{"compound": "AgCu₂PS₄", "space_group": "I4̄2m", "system": "V_Ag defect", "method": "DFT-HSE06", "(0/-1) defect level above the top of the valence band [eV]": 0.10, "(0/-1) defect level below the bottom of the conduction band [eV]": 2.43}
{"compound": "HfGe2F8", "space_group": "C2/m", "system": "(001) surface, ending in Ge over F", "method": "r2SCAN+rVV10", "surface energy γ [J m⁻²]": 0.12}
{"compound": "NiPtSi2", "space_group": "P21/m", "system": "Ni and Pt on each other's sites, charge: 0", "method": "DFT-r2SCAN", "E_f (close antisite pair) [eV]": 0.18}
{"compound": "Bi₂Te₂O₇", "space_group": "C2/m", "system": "(001) surface plane, terminated by a half layer of O over Te, from the bulk band edges", "method": "DFT-r2SCAN", "valence band maximum below the vacuum level [eV]": 5.32}
{"compound": "Bi₂S₆O₂₁", "space_group": "P1̄", "system": "Sn_Bi defect, atomic position 2i: 0.33, 0.41, 0.72", "method": "r2SCAN with HSE06 band edges", "emission linewidth at room temperature for electron capture by the 0 charge state [eV]": 0.82}
{"compound": "CuAu-ordered GaAlAs2", "space_group": "P-4m2", "system": "Si on Ga's site, in the growth that favours it most", "method": "r2SCAN with HSE06 band edges", "formation energy (charge +1, Fermi level at VBM) [eV]": -0.53, "formation energy (charge 0, Fermi level at VBM) [eV]": 1.30, "formation energy (charge -1, Fermi level at VBM) [eV]": 3.27}
{"compound": "Ba3Bi2TeO9", "space_group": "P-3c1", "system": "(0001) surface, ending in half a plane of Te over 3 O", "method": "DFT-r2SCAN", "Te surface-atom displacement along the outward normal, referenced to the slab center [Å]": 0.01}
{"compound": "BaB₂O₄", "space_group": "R3̄c", "system": "(101̄10) surface plane, terminated by O over BO", "method": "DFT-r2SCAN", "surface energy γ [J m⁻²]": 0.38}